DFT results

Calculations on rhombohedral LaIrP$_{2}$ [R-3m, rhombohedral] with r2SCAN yield an electric field gradient V$_{zz}$ at Ir of 7.36 ×10²¹ V/m² and an asymmetry parameter of the electric field gradient at Ir of 0.00.
With r2SCAN, we obtain for Ba5SrPd [Immm] an electric field gradient V$_{zz}$ at Sr of -2.15 ×10²¹ V/m², an asymmetry parameter of the electric field gradient at Sr of 0.67, a magnitude of the Sr quadrupole coupling constant of 15.9 MHz, a highest-frequency Sr NQR line of 2.55 MHz, an electric field gradient V$_{zz}$ at Pd of -5.60 ×10²¹ V/m² and an asymmetry parameter of the electric field gradient at Pd of 0.03.
Calculations on monoclinic SrAu$_{2}$Ga$_{5}$ [C2/m, monoclinic] with r2SCAN yield an electric field gradient V$_{zz}$ at Au of 10.9 ×10²¹ V/m² and an asymmetry parameter of the electric field gradient at Au of 0.26.
With r2SCAN, we obtain for orthorhombic SrAuIn$_{4}$ [Pmma, orthorhombic] an electric field gradient V$_{zz}$ at Au of 17.5 ×10²¹ V/m² and an asymmetry parameter of the electric field gradient at Au of 0.59.
With r2SCAN, we obtain for tetragonal CaPtSn$_{3}$ [I4mm, tetragonal] an electric field gradient V$_{zz}$ at Pt of -7.52 ×10²¹ V/m² and an asymmetry parameter of the electric field gradient at Pt of 0.00.
Calculations on La8Ir3Pt2 [P-1] with r2SCAN yield an electric field gradient V$_{zz}$ at Pt of -20.1 ×10²¹ V/m² and an asymmetry parameter of the electric field gradient at Pt of 0.73.
Calculations on Fe2Co5Ir [I4/mmm] with r2SCAN yield an electric field gradient V$_{zz}$ at Ir of -0.03 ×10²¹ V/m².
With r2SCAN, we obtain for orthorhombic Cu$_{5}$AuZn$_{6}$ [Cmmm, orthorhombic] an electric field gradient V$_{zz}$ at Au of 4.85 ×10²¹ V/m², an asymmetry parameter of the electric field gradient at Au of 0.47, a magnitude of the Au quadrupole coupling constant of 64.2 MHz and a highest-frequency Au NQR line of 33.3 MHz.
With r2SCAN, we obtain for monoclinic Ti$_{6}$IrGa$_{3}$ [P2$_{1}$/m, monoclinic] an electric field gradient V$_{zz}$ at Ir of 7.37 ×10²¹ V/m², an asymmetry parameter of the electric field gradient at Ir of 0.64, a magnitude of the Ir quadrupole coupling constant of 145 MHz and a highest-frequency Ir NQR line of 77.5 MHz.
Calculations on triclinic Na$_{2}$GeOsO$_{6}$ [P1, triclinic] with r2SCAN yield an electric field gradient V$_{zz}$ at Os of -21.1 ×10²¹ V/m² and an asymmetry parameter of the electric field gradient at Os of 0.41.
With r2SCAN, we obtain for orthorhombic Nb$_{14}$IrGa [Cmmm, orthorhombic] an electric field gradient V$_{zz}$ at Ir of 13.6 ×10²¹ V/m², an asymmetry parameter of the electric field gradient at Ir of 0.26, a magnitude of the Ir quadrupole coupling constant of 268 MHz and a highest-frequency Ir NQR line of 136 MHz.
Calculations on orthorhombic Y$_{5}$Ir$_{2}$Te$_{2}$ [Cmce, orthorhombic] with r2SCAN+rVV10 yield an electric field gradient V$_{zz}$ at Ir of 13.1 ×10²¹ V/m², an asymmetry parameter of the electric field gradient at Ir of 0.32, a magnitude of the Ir quadrupole coupling constant of 258 MHz and a highest-frequency Ir NQR line of 131 MHz.